compound & space group & theory & remark & result \\
\hline
HfLaO6Sb & P312 & PBEsol & - & K0 136 GPa \\
CdMg2Te4Zn & P-42m & PBEsol & - & V/N 32.2 Å³ per atom \\
FeCo2Pb & Fm-3m & PBEsol & - & net spin moment 1.41 μB/atom \\
Ti2CoAl & F-43m & r²SCAN & doubtful & density 5.248 g/cm^3; mean nearest-neighbor separation 2.653 angstrom; lattice parameter a 6.126 angstrom; mean Al-site bond distance (CN = 8) 2.653 angstrom \\